DFT results

a Se vacancy near the interface of amorphous HfO2 on monolayer WSe2, 1.6 Å into the monolayer WSe2 from interface 1; r2SCAN+rVV10 (remark: one site in one model; one charge is only metastable; the same calculation in HSE06 missed its lab check); Fermi level at the -1/-2 charge-state crossover, relative to the monolayer WSe<sub>2</sub> VBM 1.46 eV